1. amorphous InGaZnO4 (cooled at 3 K/ps), O atom (neighbours Ga at 1.95 Å (which has 4 O), Zn at 1.98 Å (4 O), Ga at 2.06 Å (5 O), Zn at 2.11 Å (4 O); H at 2.26 Å; 2.26 Å from the defect) at interstitial H (charge 0; as H on metal; nearest metals Zn at 1.8 Å, Ga at 2.1 Å, Ga at 2.4 Å, Ga at 2.6 Å and Ga at 3.3 Å): LAK on r²SCAN geometries (remark: a learned potential made the glass; the structure isn't a minimum in HSE06; this form is never the stable one in HSE06) isotropic hyperfine interaction constant of the ¹⁷O nucleus -52.0 MHz, principal ¹⁷O hyperfine coupling constant of smallest magnitude -27.0 MHz, principal value of A(¹⁷O) with the second-largest magnitude -27.0 MHz, largest-magnitude ¹⁷O A-tensor principal component -102 MHz